- TaVSe5 (space group Pm), (001) plane strained biaxially by +1%: PBE+D3(BJ) (remark: doubtful: the gap is so narrow that the bands may be inverted) mean electron mass 1.59 electron masses
- LiCuIn2Te4 (space group I-4): optB88-vdW mean electron mass 0.09 electron masses
- Ge8S3Se4Te (space group Pm), +3% shear strain between [001] and [010]: DFT-LDA mean electron mass 0.23 electron masses
- GeS, isolated sheet, +1.6% in-plane uniaxial strain perpendicular to the shortest lattice vector: WC mean electron mass 0.19 electron masses